Calculated properties

Crystal & Symmetry & Case & Method & Remark & Surface energy [J/m²] \\
\hline
orthorhombic Ni2SeTaTe (001) surface & Pnma, no. 62 & without spin polarization & r2SCAN+rVV10 & - & 0.19 \\
trigonal LiSe2Zr (10-12) surface & P-3m1, no. 164 & - & r2SCAN & - & 0.47 \\
rhombohedral Ge2OSi6Y (01-15) surface & R-3m, no. 166 & - & r2SCAN & - & 1.44 \\
tetragonal AgGaP4Si2 (110) surface & I-42m, no. 121 & - & r2SCAN+rVV10 & may be polar & 0.94 \\